DFT results

Q: What does r²SCAN give for chalcopyrite-type N2NaP?
A: The calculated density is 3.18 g cm⁻³, the ΔE vs. competing phases is -214 meV atom⁻¹ and the cohesive energy is 4.31 eV atom⁻¹.

Task: estimate the r2SCAN+rVV10 result for Si2S3 (Pnma).
Answer: calculated density 2.58 g cm⁻³, ΔE vs. competing phases 261 meV atom⁻¹ and cohesive energy 4.19 eV atom⁻¹

Q: What does r2SCAN+U give for Na4NiO4 (P-1, No. 2)?
A: The calculated density is 2.95 g cm⁻³ and the ΔE vs. competing phases is 52 meV atom⁻¹.

Q: What does r2SCAN+rVV10 give for C3Hf4 (C2/m, No. 12)?
A: The calculated density is 12.58 g cm⁻³, the ΔE vs. competing phases is 13 meV atom⁻¹, the cohesive energy is 8.13 eV atom⁻¹ and the DOS at the Fermi level is 0.29 per eV per atom.

Q: What does r²SCAN give for LaRh5Si2 (Immm, No. 71)?
A: The calculated density is 9.15 g cm⁻³, the ΔE vs. competing phases is 17 meV atom⁻¹ and the DOS at the Fermi level is 0.49 per eV per atom.

Task: estimate the r2SCAN+rVV10 result for O20Sn7Ti3 (Cmmm, No. 65).
Answer: calculated density 6.22 g cm⁻³, ΔE vs. competing phases 28 meV atom⁻¹ and cohesive energy 5.55 eV atom⁻¹

Q: What does r²SCAN give for Zr5BN4 (I4/m)?
A: The calculated density is 6.93 g cm⁻³, the ΔE vs. competing phases is 20 meV atom⁻¹, the cohesive energy is 7.10 eV atom⁻¹ and the DOS at the Fermi level is 0.26 per eV per atom.

Q: What does r²SCAN give for tetragonal spinel cadmium manganite?
A: The calculated density is 5.70 g cm⁻³, the ΔE vs. competing phases is -17 meV atom⁻¹ and the cohesive energy is 4.57 eV atom⁻¹.

Q: What does r²SCAN give for ruthenium tetraboride (Pmmn, No. 59)?
A: The calculated density is 5.94 g cm⁻³, the ΔE vs. competing phases is 98 meV atom⁻¹, the cohesive energy is 6.30 eV atom⁻¹ and the DOS at the Fermi level is 0.05 per eV per atom.

Q: What does r²SCAN give for Fe13Ir3 (P4/mmm, No. 123)?
A: The calculated density is 10.85 g cm⁻³, the ΔE vs. competing phases is -3 meV atom⁻¹, the cohesive energy is 5.26 eV atom⁻¹ and the DOS at the Fermi level is 0.42 per eV per atom.

Q: What does r²SCAN give for stannite silver zinc tin sulfide?
A: The calculated density is 4.78 g cm⁻³ and the ΔE vs. competing phases is 19 meV atom⁻¹.
In the lab, Ag2ZnSnS4 (pirquitasite, I-4) shows a density of 4.822 g/cm³ (X-ray density, natural mineral).

Task: estimate the r²SCAN result for BaCuScS3 (Cmcm).
Answer: calculated density 4.42 g cm⁻³, ΔE vs. competing phases -67 meV atom⁻¹ and cohesive energy 5.02 eV atom⁻¹